Computed values

Crystal & Case & Method & Remark & (0/-1) charge transition level above the VBM of GaN [eV] \\
\hline
an N vacancy near the interface of Si3N4 on the polar faces of GaN & 3.4 Å into the amorphous Si3N4 from interface 1, the Ga face, (0001), of GaN against Si3N4 & r2SCAN & one site in one model; one charge is only metastable; the same calculation in HSE06 missed its lab check & 2.64 \\